α-aluminum(III) oxide, Re_Al center, charge state +4 by r²SCAN => q_Bader(O) averaged over 3 atoms 1.8 Å from the defect center -1.18 e, q_Bader(O) averaged over 3 atoms 1.9 Å from the defect center -1.37 e, net Bader charge of one aluminum atom located 2.9 Å from the centre of the defect 2.50 e, q_Bader(Al) averaged over 3 atoms 3.0 Å from the defect center 2.50 e, q_Bader(O) averaged over 3 atoms 3.2 Å from the defect center -1.66 e, q_Bader(Al) averaged over 2 atoms 3.4 Å from the defect center 2.51 e
baddeleyite (zirconium(IV) oxide), Si_Zr–Ga_Zr pair, charge -1, atom: O with 1 Si at 1.66 Å, 1 Ga at 2.03 Å and 1 Zr at 2.15 Å, 1.7 Å from the defect by r²SCAN => ground-state Bader charge of O -1.48 e, defect-induced change in the Bader charge on oxygen -0.18 e
SiO₂(101) (α-cristobalite, single SiOH: 4.9 nm⁻²), O atom (in C4H12NO3Si; bonded to O and Si) of the adsorbed product of the step O-SiH2(NHtBu)* + O3 → O-SiH(NHtBu)(OOOH)* (earlier: SiH2(NHtBu)2 binds at O-H and loses NHtBu as tBuNH2), coverage 0.61 × 10¹⁴ cm⁻² by r2SCAN on r2SCAN+rVV10 geometries (remark: the product may have lower forms; less sure, as electrons probably drifted into a level that the hole pulls down) => atoms-in-molecules (AIM) charge on O with the core vacancy present and its charge counted -0.45 e, ΔN_Bader of the adsorbate (core-hole state minus ground state, overestimates charge transfer) 0.12
monoclinic hafnium(IV) oxide, Zr_Hf–W_Hf pair, charge +2, atom: O with 1 W at 1.87 Å, 1 Hf at 2.20 Å and 1 Zr at 2.28 Å, 1.9 Å from the defect by r²SCAN => ground-state Bader charge of O -1.15 e, defect-induced change in the Bader charge on oxygen 0.14 e
cubic yttrium sesquioxide, V_O–Ca_Y pair, charge +1, on the Y site with 6 O at 2.28 Å, atom: O with 3 Y at 2.24 to 2.29 Å and 1 Ca at 2.33 Å, 2.3 Å from the defect by r²SCAN => ground-state Bader charge of O -1.48 e, defect-induced change in the Bader charge on oxygen -0.01 e